Formula & System & Functional & Remark & Result \\
\hline
amorphous In-Ga-Zn oxide (In:Ga:Zn = 4:2:3) & O atom (bonded to 2 In and 1 Ga at 1.90 to 2.11 Å), defect-free, quenched sample 2 & r2SCAN with semicore states & such values missed their lab check; a learned potential made the glass & ¹⁷O quadrupole coupling C_Q (eQV_zz/h) 6.14 MHz \\
amorphous form of Ga$_2$O$_3$ & O atom (bonded to 3 Ga; 3.66 Å from the defect) at interstitial H (charge -1; as H on metal; nearest metals Ga at 1.5 Å, Ga at 2.7 Å, Ga at 2.9 Å, Ga at 3.1 Å and Ga at 3.4 Å) & HSE06 on r2SCAN geometries & such values missed their lab check; a learned potential made the glass; usually not the lowest form at this charge & ¹⁷O quadrupole coupling C_Q (eQV_zz/h) 5.07 MHz \\
amorphous Ga-Zn oxide (Ga:Zn = 2:1) & O atom (bonded to 2 Ga and 1 Zn; to 1 Ga and 2 Zn without the defect; 2.75 Å from the defect) at interstitial H (charge -1; as H on metal; nearest metals Zn at 1.6 Å, Zn at 1.7 Å, Zn at 2.4 Å, Zn at 2.8 Å and Ga at 3.5 Å) & LAK on r2SCAN geometries & such values missed their lab check; a learned potential made the glass; usually not the lowest form at this charge; includes a lasting rearrangement of the glass & ¹⁷O quadrupole coupling C_Q (eQV_zz/h) 4.49 MHz \\
amorphous InGaZnO_x (In/Ga/Zn molar ratio 5/1/6) & O atom (bonded to 1 In and 3 Zn at 1.95 to 2.30 Å), sample 4, generated by quenching, no defect introduced & DFT-r2SCAN & such values missed their lab check; a learned potential made the glass & ¹⁷O quadrupole coupling C_Q (eQV_zz/h) -1.14 MHz; η (EFG) 0.88 \\
amorphous InGaZnO_x (In/Ga/Zn molar ratio 2/1/3) & O atom (bonded to 1 In and 2 Zn; 2.87 Å from the defect) at an O vacancy holding two H (charge +2; as one H on metal and a hydroxyl; the missing O was bonded to 1 In and 2 Zn; nearest metals Zn at 1.9 Å, In at 2.2 Å, Zn at 2.4 Å, In at 3.1 Å and Zn at 3.6 Å) & LAK on r2SCAN geometries & such values missed their lab check; a learned potential made the glass; the sign means little, as η is near 1 & ¹⁷O quadrupole coupling C_Q (eQV_zz/h) 2.07 MHz \\
amorphous InGaZnO4 & O atom (bonded to 2 In and 2 Zn; 3.82 Å from the defect) at an O vacancy holding one H (charge -1; as H on metal; the missing O was bonded to 1 In, 1 Ga and 2 Zn; nearest metals Ga at 2.0 Å, In at 2.1 Å, Zn at 2.3 Å, Zn at 2.4 Å and In at 3.6 Å) & HSE06 on r2SCAN geometries & such values missed their lab check; a learned potential made the glass; it may ionize in a larger cell; metals trap two of the electrons, and in HSE06 such forms are almost never as stable as charge +1 & ¹⁷O quadrupole coupling C_Q (eQV_zz/h) 2.06 MHz \\
amorphous Ga-Zn mixed oxide with a molar Ga-to-Zn ratio of 5:1 & O atom (bonded to 3 Ga and 1 Zn; to 2 Ga and 2 Zn without the defect; 2.46 Å from the defect) at interstitial H (charge -1; as H on metal; nearest metals Ga at 1.6 Å, Ga at 2.4 Å, Ga at 2.9 Å, Ga at 3.0 Å and Zn at 3.1 Å) & HSE06 on r2SCAN geometries & such values missed their lab check; a learned potential made the glass; usually not the lowest form at this charge & ¹⁷O quadrupole coupling C_Q (eQV_zz/h) -4.27 MHz \\
amorphous InGaZnO_x (In/Ga/Zn molar ratio 4/1/1) & O atom (bonded to 3 In and 1 Zn; 3.90 Å from the defect) at an O vacancy holding two H (charge 0; as two H on metals; the missing O was bonded to 3 In and 1 Ga; nearest metals In at 2.2 Å, In at 2.2 Å, In at 2.2 Å, Ga at 2.3 Å and In at 3.1 Å) & HSE06 on r2SCAN geometries & such values missed their lab check; a learned potential made the glass & ¹⁷O quadrupole coupling C_Q (eQV_zz/h) 1.63 MHz \\
amorphous Ga-Zn oxide (Ga:Zn = 1:1) & O atom (bonded to 2 Ga and 1 Zn; 3.00 Å from the defect) at an O vacancy (charge 0; the missing O was bonded to 1 Ga and 3 Zn; nearest metals Zn at 1.5 Å, Ga at 1.7 Å, Zn at 1.8 Å, Zn at 2.5 Å and Ga at 3.3 Å) & DFT-r2SCAN & such values missed their lab check; a learned potential made the glass & ¹⁷O quadrupole coupling C_Q (eQV_zz/h) 4.65 MHz; η (EFG) 0.74 \\
amorphous InGaZnO_x (In/Ga/Zn molar ratio 3/1/1) & O atom (bonded to 3 In at 2.06 to 2.19 Å), sample 2, generated by quenching, no defect introduced & HSE06 on r2SCAN geometries & such values missed their lab check; a learned potential made the glass & ¹⁷O quadrupole coupling C_Q (eQV_zz/h) 5.55 MHz \\
amorphous InGaZnO_x (In/Ga/Zn molar ratio 3/1/2) & O atom (bonded to 1 In, 1 Ga and 1 Zn at 1.89 to 2.07 Å), sample 2, generated by quenching, no defect introduced & DFT-r2SCAN & such values missed their lab check; a learned potential made the glass & ¹⁷O quadrupole coupling C_Q (eQV_zz/h) 4.42 MHz; η (EFG) 0.35 \\
amorphous In-Ga-Zn oxide (In:Ga:Zn = 1:1:4) & O atom (bonded to 3 Zn at 1.91 to 1.94 Å), defect-free, quenched sample 2 & HSE06 on r2SCAN geometries & such values missed their lab check; a learned potential made the glass & ¹⁷O quadrupole coupling C_Q (eQV_zz/h) -4.04 MHz \\
amorphous In-Ga-Zn oxide (In:Ga:Zn = 1:1:2) & O atom (bonded to 1 In and 3 Zn; 2.74 Å from the defect) at interstitial H (charge +1; as a hydroxyl; nearest metals Zn at 2.5 Å, Zn at 2.6 Å, Zn at 2.6 Å, Zn at 2.9 Å and Zn at 3.0 Å) & LAK on r2SCAN geometries & such values missed their lab check; a learned potential made the glass; includes a lasting rearrangement of the glass & ¹⁷O quadrupole coupling C_Q (eQV_zz/h) 1.74 MHz \\
amorphous In-Ga mixed oxide with a molar In-to-Ga ratio of 1:1 & O atom (bonded to 2 In and 1 Ga; 3.38 Å from the defect) at interstitial H (charge -1; as a hydroxyl; nearest metals In at 2.4 Å, Ga at 2.5 Å, In at 2.5 Å, In at 2.7 Å and Ga at 3.0 Å) & HSE06 on r2SCAN geometries & such values missed their lab check; a learned potential made the glass; metals trap two of the electrons, and in HSE06 such forms are almost never as stable as charge +1; includes a lasting rearrangement of the glass & ¹⁷O quadrupole coupling C_Q (eQV_zz/h) 5.18 MHz \\
amorphous In-Zn mixed oxide with a molar In-to-Zn ratio of 1:5 & O atom (bonded to 4 Zn; 3.19 Å from the defect) at an O vacancy (charge +2; the missing O was bonded to 4 Zn; nearest metals Zn at 1.9 Å, Zn at 2.0 Å, Zn at 2.1 Å, Zn at 2.5 Å and Zn at 2.9 Å) & HSE06 on r2SCAN geometries & such values missed their lab check; a learned potential made the glass & ¹⁷O quadrupole coupling C_Q (eQV_zz/h) -3.24 MHz \\
amorphous Ga-Zn mixed oxide with a molar Ga-to-Zn ratio of 1:5 & O atom (bonded to 1 Ga and 3 Zn at 1.91 to 2.05 Å), sample 1, generated by quenching, no defect introduced & HSE06 on r2SCAN geometries & such values missed their lab check; a learned potential made the glass & ¹⁷O quadrupole coupling C_Q (eQV_zz/h) 3.17 MHz \\
amorphous In-Ga-Zn oxide (In:Ga:Zn = 1:3:2) & O atom (bonded to 1 In and 3 Zn; 3.34 Å from the defect) at an O vacancy holding two H (charge +2; as one H on metal and a hydroxyl; the missing O was bonded to 2 In, 1 Ga and 1 Zn; nearest metals Ga at 1.7 Å, In at 2.2 Å, Zn at 2.6 Å, In at 2.7 Å and Ga at 3.7 Å) & LAK on r2SCAN geometries & such values missed their lab check; a learned potential made the glass & ¹⁷O quadrupole coupling C_Q (eQV_zz/h) -2.64 MHz \\
amorphous In-Ga mixed oxide with a molar In-to-Ga ratio of 2:1 & O atom (bonded to 2 In and 1 Ga; 3.21 Å from the defect) at an O vacancy (charge 0; the missing O was bonded to 2 In and 1 Ga; nearest metals In at 1.5 Å, In at 1.8 Å, Ga at 1.9 Å, Ga at 3.5 Å and In at 3.6 Å) & LAK on r2SCAN geometries & such values missed their lab check; a learned potential made the glass & ¹⁷O quadrupole coupling C_Q (eQV_zz/h) 4.61 MHz \\
amorphous In-Zn mixed oxide with a molar In-to-Zn ratio of 1:1 & O atom (bonded to 3 In and 1 Zn; 3.61 Å from the defect) at an O vacancy holding two H (charge 0; as two H on metals; the missing O was bonded to 2 In and 1 Zn; nearest metals Zn at 1.9 Å, In at 2.0 Å, In at 2.1 Å, In at 3.1 Å and In at 3.4 Å) & HSE06 on r2SCAN geometries & such values missed their lab check; a learned potential made the glass; includes a lasting rearrangement of the glass & ¹⁷O quadrupole coupling C_Q (eQV_zz/h) 1.95 MHz \\
amorphous InGaZnO_x (In/Ga/Zn molar ratio 2/1/1) & O atom (bonded to 2 In and 2 Zn; 3.09 Å from the defect) at interstitial H (charge -1; as H on metal; nearest metals Zn at 1.6 Å, In at 2.0 Å, In at 2.4 Å, Zn at 2.8 Å and Ga at 3.7 Å) & HSE06 on r2SCAN geometries & such values missed their lab check; a learned potential made the glass; usually not the lowest form at this charge; includes a lasting rearrangement of the glass & ¹⁷O quadrupole coupling C_Q (eQV_zz/h) -2.50 MHz \\
amorphous InGaZnO_x (In/Ga/Zn molar ratio 1/3/6) & O atom (bonded to 1 In, 1 Ga and 1 Zn at 1.80 to 2.14 Å), sample 2, generated by quenching, no defect introduced & HSE06 on r2SCAN geometries & such values missed their lab check; a learned potential made the glass & ¹⁷O quadrupole coupling C_Q (eQV_zz/h) 5.38 MHz \\
amorphous InGaZnO_x (In/Ga/Zn molar ratio 2/1/2) & O atom (bonded to 2 In, 1 Ga and 1 Zn; 2.92 Å from the defect) at interstitial H (charge -1; as H on metal; nearest metals Zn at 1.8 Å, In at 1.9 Å, Zn at 2.4 Å, In at 3.3 Å and Zn at 3.4 Å) & HSE06 on r2SCAN geometries & such values missed their lab check; a learned potential made the glass; usually not the lowest form at this charge & ¹⁷O quadrupole coupling C_Q (eQV_zz/h) -2.18 MHz \\
amorphous InGaZnO_x (In/Ga/Zn molar ratio 1/4/1) & O atom (bonded to 2 Ga and 2 Zn at 1.81 to 2.14 Å), sample 1, generated by quenching, no defect introduced & DFT-r2SCAN & such values missed their lab check; a learned potential made the glass & ¹⁷O quadrupole coupling C_Q (eQV_zz/h) 2.18 MHz; η (EFG) 0.41 \\
amorphous In-Ga mixed oxide with a molar In-to-Ga ratio of 3:1 & O atom (bonded to 4 In; 3.15 Å from the defect) at an O vacancy (charge +2; the missing O was bonded to 4 In and 1 Ga; nearest metals Ga at 2.2 Å, In at 2.2 Å, In at 2.4 Å, In at 2.5 Å and In at 2.6 Å) & DFT-r2SCAN & such values missed their lab check; a learned potential made the glass; includes a lasting rearrangement of the glass & ¹⁷O quadrupole coupling C_Q (eQV_zz/h) 2.02 MHz; η (EFG) 0.89 \\